Simulation summary

clean W(110), reaction Ta(NtBu)(NMe2)3 → C10H26N4Ta* + H* (by C-H scission; Ta(NtBu)(NMe2)3 = (tert-butylimido)tris(dimethylamido)tantalum) at a full inhibitor layer of aniline (bound by aniline → C6H6N* + ½ H2; 2.7 per nm²), 1.48 nm² cell, gas at 10 Pa | transition-state theory on rev-vdW-DF2//r²SCAN+rVV10 (remark: not checked against measurements; an unconfirmed saddle; the inhibitors move aside, over an unknown barrier; with estimated vibrations) | Arrhenius activation energy referenced to the adsorbed state at 250 °C 0.97 eV | log10 of the rate constant from the adsorbed state in s⁻¹ at 250 °C -0.2 | log10 of the reaction probability at 250 °C -12.9
clean Cu(111), reaction HfCl4 → HfCl3* + Cl* at a full inhibitor layer of ethanol (bound by EtOH → C2H5O* + ½ H2; 4.7 per nm²), 1.48 nm² cell, gas at 10 Pa | transition-state theory on r²SCAN+rVV10 (remark: not checked against measurements; an inhibitor lifts off the surface, over an unknown barrier; from a constrained structure, not a true saddle; includes a rearrangement of the surface; the inhibitors move aside, over an unknown barrier; the top may be a constrained point on the way into the layer; with estimated vibrations) | Arrhenius activation energy referenced to the adsorbed state at 250 °C 0.28 eV | lg(A/s⁻¹) for the forward reaction of the adsorbed reactant, T = 250 °C 13.1 | log10 of the rate constant from the adsorbed state in s⁻¹ at 250 °C 10.4 | lg(k_rev/s⁻¹), T = 250 °C -11.6 | log10 of the reaction probability at 250 °C -3.6
bare TiN(100), reaction ZnEt2 → ZnEt* + Et* (ZnEt2 = diethylzinc) at a full inhibitor layer of aniline (bound by aniline → C6H6N* + ½ H2; 4.5 per nm²), less one molecule per cell,, 1.78 nm² cell, gas at 10 Pa | transition-state theory on r²SCAN+rVV10 (remark: not checked against measurements; its electronic state is in doubt; with estimated vibrations) | Arrhenius activation energy referenced to the adsorbed state at 250 °C 0.63 eV | lg(A/s⁻¹) for the forward reaction of the adsorbed reactant, T = 250 °C 13.3 | log10 of the rate constant from the adsorbed state in s⁻¹ at 250 °C 7.2 | log10 of the site-normalized forward reaction rate in s⁻¹ at 250 °C, treating the reaction as irreversible 3.2
amorphous HfO2 with 6.7 OH per nm², reaction MoCl5 → MoCl4* + Cl* at a full inhibitor layer of acetylacetone (enol) (bound by Hacac + OH* → C5H7O2* + H2O; 3.3 per nm²), less one molecule per cell,, 1.19 nm² cell, gas at 10 Pa | transition-state theory on optB88-vdW//r²SCAN+rVV10 (remark: not checked against measurements; from a constrained structure, not a true saddle; one patch of a glass that a learned potential made; the inhibitors move aside, over an unknown barrier; the top may be a constrained point on the way into the layer; with estimated vibrations) | Arrhenius activation energy referenced to the adsorbed state at 400 °C 0.34 eV | log10 of the rate constant from the adsorbed state in s⁻¹ at 400 °C 9.5 | log10 of the site-normalized forward reaction rate in s⁻¹ at 400 °C, treating the reaction as irreversible 3.2